First-principles data

With r2SCAN meta-GGA, we obtain for TiNi6Ge (331) in Fm-3m, cubic (no spin) a surface energy of 2.4 J/m².

Calculations on NaBi3O4Br2 (010) in Cmcm, orthorhombic with r2SCAN meta-GGA (remark: may be polar) yield a surface energy of 0.9 J/m².

With r2SCAN meta-GGA, we obtain for B27-TiB (301) a surface energy of 3.3 J/m².

Calculations on InSn2Bi (010) in Pmmn, orthorhombic with RPBE yield a surface energy of 0.2 J/m².

Calculations on the (11-4) surface of Cu11In9 in P2/m with r2SCAN meta-GGA yield a surface energy of 1.0 J/m².

Calculations on the (023) surface of BaGa2Se4 in Cccm with r2SCAN meta-GGA (remark: may be polar) yield a surface energy of 0.4 J/m².

With r2SCAN meta-GGA, we obtain for LaGd2Ni9 (10-11) in R-3m, rhombohedral a surface energy of 1.6 J/m².

Calculations on RhI3 (001) in C2/m, monoclinic with r2SCAN+rVV10 yield a surface energy of 0.1 J/m².

Calculations on the (11-20) surface of LaGeBO5 in P31 with r2SCAN meta-GGA yield a surface energy of 0.8 J/m².

Calculations on Ge4SeS3 (-112) in P-1, triclinic with r2SCAN+D4 yield a surface energy of 0.3 J/m².

Calculations on the (10-12) surface of Ti5Si3C in P63/mcm with r2SCAN meta-GGA yield a surface energy of 2.2 J/m².

Calculations on Ca2InPN4 (301) in I-4, tetragonal with r2SCAN meta-GGA (remark: may be polar) yield a surface energy of 1.4 J/m².

With r2SCAN meta-GGA, we obtain for InNbO3 (210) in Fd-3m, cubic (remark: perhaps lowered by a distortion) a surface energy of 0.7 J/m².

With r2SCAN+U, we obtain for inverse spinel MgFe2O4 (211) in P4122, tetragonal (remark: may be polar) a surface energy of 1.6 J/m².

Calculations on TlNi3S3 (0001) in R-3, rhombohedral (no spin) with r2SCAN meta-GGA yield a surface energy of 0.2 J/m².

With DFT-LDA, we obtain for Zr3ZnN (130) in Cmcm, orthorhombic a surface energy of 2.0 J/m².